First-principles data

Formula; Space group; Case; Functional; Remark; Result
tetragonal VHf₄N₄; I4/m; (110) slab, 14.6 Å thick; r²SCAN; -; workfunction 2.8 eV
cubic In₂La₆N; Fm3̄m; (111) slab, 17.5 Å thick; LDA; doubtful: it includes the strain energy of another functional's geometry; γ_surf 0.9 J m-2
CuPt2NiAl4; Pmmm; -; MACE-MPA-0 (machine-learned potential); doubtful: it relaxed to a cell whose proportions differ from the given one's by over 8%; ΔHf -0.7 eV per atom
Cd2HgSeTe2; Cm; (010) surface, 6.8 Å film; HSE; -; γ_surf 0.2 J m-2
rhombohedral InPt₄Sc₃; R3̄m; neutral Sc antisite on the In site, 32 atoms/cell; HSE12; -; D(E) averaged from about 0.4 eV below to about 0.4 eV above EF 0.391 states/eV per atom
tetragonal NiRb₂Br₅; I4mm; (100) slab, 7.4 Å thick; HISS; doubtful: it includes the strain energy of another functional's geometry; γ_surf 0.1 J m-2
orthorhombic ZnCo₂Sc₂; Immm; (100) slab, 7.9 Å thick; r2SCAN+rVV10; -; workfunction 4.0 eV
CaMg6VO8; P4/mmm; neutral Mg vacancy (site 1 of 3), 32-atom cell; SCAN+rVV10; -; "total spin moment ms of the cell 4 Bohr magnetons; maximum atom-resolved spin moment 1.864 Bohr magnetons"
triclinic SrCl₄; P1̄; (100) slab, 5.1 Å thick; GGA-PBEsol; -; valence band maximum below the vacuum level 7.6 eV
monoclinic Be₅MnTe₆; Cm; -; MACE-MPA-0 (machine-learned potential); -; volume 24 Å3/atom
orthorhombic In₂PAs; Pmn2₁; (010) slab, 17.0 Å thick; HISS; doubtful: it includes the strain energy of another functional's geometry; γ_surf 0.6 J m-2
rhombohedral NbTa₆; R3̄; (101̄1) slab, 8.2 Å thick; HSE12s; -; D(E) averaged from about 0.2 eV below to about 0.2 eV above EF 0.991 states/eV per atom
triclinic Zn₂Hg₂PbCdS₆; P1; -; r²SCAN; -; mean nearest-neighbour (NN) distance of lead for a coordination number of 4 2.906 Å
triclinic Al₄GaCu₇; P1̄; neutral Ga antisite on the Al site (next to 4 Al and 8 Cu), 24-atom supercell, referenced to the pure elements; GGA-PBEsol; -; defect formation energy 0.2 eV
monoclinic GaIn₇Se₅S₃; Pm; ultrathin sheet, layer count 1; HSE06+D3(BJ); -; calculated band gap 2.5 eV
tetragonal PtNiCo₈Pd₂Cu₄; I4/mmm; -; PBEsol+DMFT; -; "highest long-lived on-site d-electron moment in the paramagnetic (PM) phase 1.353 Bohr magnetons; maximum instantaneous local moment of a d shell 1.782 Bohr magnetons; m*/m_band 3.759"
hexagonal CuBaAs; P6₃/mmc; neutral Cu interstitial, 24-atom supercell, referenced to the pure elements; HSE; doubtful: it includes the strain energy of another functional's geometry; defect formation energy 2.3 eV
cubic Pt₇Sc; Fm3̄m; neutral O at an interstitial site, 32 atoms/cell; GGA-PBEsol; -; D(E) averaged from about 0.4 eV below to about 0.4 eV above EF 0.894 states/eV per atom
Au5Cu4Ga2; C2/m; (100) surface, 8.5 Å film; GGA-PBEsol; -; D(E) averaged from about 0.2 eV below to about 0.2 eV above EF 0.308 states/eV per atom
monoclinic SnGe₃S₂TeSe; Cm; -; GGA-PBEsol; -; ΔHf -0.3 eV per atom
monoclinic VMoTe₄; Cm; ultrathin sheet, 2L; rVV10; -; D(E) averaged from about 0.2 eV below to about 0.2 eV above EF 0.560 states/eV per atom
tetragonal Ge₄Si₃; I4̄m2; neutral Ge vacancy defect (site 5 of 5), 70-atom supercell, Si-rich conditions; r²SCAN; -; defect formation energy 3.0 eV
Zr2Mo3Ge4; P21/c; (100) surface, 12.8 Å film; HSE; doubtful: it includes the strain energy of another functional's geometry; γ_surf 1.7 J m-2
LaAl3Si; I4mm; neutral Al-on-Si antisite, 25-atom cell, from the pure elements; r2SCAN+rVV10; doubtful: it includes the strain energy of another functional's geometry; defect formation energy 0.1 eV
rhombohedral AlGa₂La₄; R3̄m; (101̄1) slab, 8.8 Å thick; r2SCAN+D3(BJ); -; D(E) averaged from about 0.2 eV below to about 0.2 eV above EF 0.697 states/eV per atom
HgMgS₂; -; slab model of the (010) surface, approximately 9 Å thick, indexed in the unit cell of the ordered structure; vdW-DF3-opt1; -; valence band maximum below the vacuum level 5.9 eV
Y5Ge3; P63/mcm; Cd substituting for Ge, 1 in 12; r²SCAN; -; "lattice parameter along the a axis 8.522 Å; c-axis lattice parameter 6.486 Å; average distance from the dopant site to its 11 nearest neighbors 3.268 Å; per-atom volume change ΔV/V0 1.345 %"
Mg3Ru3Ga2B; P31m; Si substituting for Ga, 1 in 6; GGA-PBEsol; -; D(E) averaged from about 0.4 eV below to about 0.4 eV above EF 0.464 states/eV per atom
rhombohedral TmKS₂; R3̄m; -; r²SCAN; -; maximum atom-resolved spin moment 1.893 Bohr magnetons
monoclinic Zn₈SSe₄Te₃; Pm; neutral Te vacancy defect (site 2 of 3), 32-atom supercell, referenced to the pure elements; HSE; doubtful: it includes the strain energy of another functional's geometry; defect formation energy 3.0 eV
orthorhombic RhAsS; Pca2₁; Rh-site Ir, site fraction 1/8; r²SCAN; -; substitutional energy 0.1 eV
triclinic TaBiO₄; -; Bi-site Sb (site 2 of 2), site fraction 1/4; SCAN; doubtful: it includes the strain energy of another functional's geometry; substitutional energy 0.1 eV